Calculated properties

Q: What does r2SCAN give for Mg2PN3 (Cmc21)?
A: The ε_∞ (r2SCAN) is 3.97.

Q: What does r2SCAN give for Mg2HgF6 (P-31m)?
A: The ε_∞ (r2SCAN) is 2.33.

Q: What does r2SCAN give for ZnBeSi2N4 (I-4)?
A: The ε_∞ (r2SCAN) is 4.61.

Task: estimate the r2SCAN result for ScNb3O9 (P21/m).
Answer: ε_∞ (r2SCAN) 5.86